With r²SCAN-L, we obtain for NbSi$_5$C$_4$Ge$_2$ in P3m1 an average DOS within approximately ±0.4 eV of the Fermi level of 0.293 states/eV per atom.
With r²SCAN, we obtain for Cr$_2$Ni$_5$Pt in I4/mmm an average DOS within approximately ±0.4 eV of the Fermi level of 1.077 states/eV per atom, an ω$_{max}$(Γ) of the simulation cell of 307.4 cm⁻¹ and a largest on-site spin moment of 2.866 Bohr magnetons.
With optB86b-vdW, we obtain for ZrMo$_4$VN$_6$ in R3 (with the lattice vectors of ZrNb$_4$VN$_6$) an average DOS within approximately ±0.4 eV of the Fermi level of 0.628 states/eV per atom.
Calculations on TiCuGa$_2$ in C2/m with LDA yield an average DOS within approximately ±0.4 eV of the Fermi level of 0.429 states/eV per atom.
With HSE06, we obtain for CaIn2Sb in C2/m an average DOS within approximately ±0.4 eV of the Fermi level of 0.360 states/eV per atom.
With revTPSS, we obtain for MnCo$_3$Se$_4$ in P-43m (remark: doubtful: the run may have ended in a false, metastable or unconverged electronic or spin state) an average DOS within approximately ±0.4 eV of the Fermi level of 1.059 states/eV per atom, a spin polarization near the Fermi level of -14.41 % and a largest on-site spin moment of 3.246 Bohr magnetons.
With PBEsol, we obtain for Mg$_4$Ga$_4$P$_3$N in I4mm an average DOS within approximately ±0.4 eV of the Fermi level of 0.254 states/eV per atom and an ω$_{max}$(Γ) of the simulation cell of 671.3 cm⁻¹.
With OFR2, we obtain for BaSrCaFeO5 in Imm2 an average DOS within approximately ±0.4 eV of the Fermi level of 0.287 states/eV per atom and a spin polarization near the Fermi level of -67.76 %.